Simulation summary

compound; case; functional; remark; log₁₀ of the equilibrium fractional surface coverage of the undissociated molecule at 250 °C, reactions excluded
OH-terminated amorphous HfO2 (6.7 OH nm⁻²); "(cyclopentadienyl)trimethoxohafnium adsorbed on a full inhibitor layer of butanethiol (bound by BuSH + OH* → C4H9S* + H2O; 3.3 per nm²), 1.19 nm² supercell, gas pressure 10 Pa"; transition-state theory on ωB97M-V//r²SCAN+rVV10; "not checked against measurements; one patch of a glass that a learned potential made; with estimated vibrations"; -7.3